Simulation summary

We ran r²SCAN+rVV10 on Ba₃YMnS₆ in R3̄c (remark: has imaginary modes) and found that its most negative vibrational frequency of the lattice is -141 cm^-1 and its frequency of the highest phonon mode is 309 cm^-1.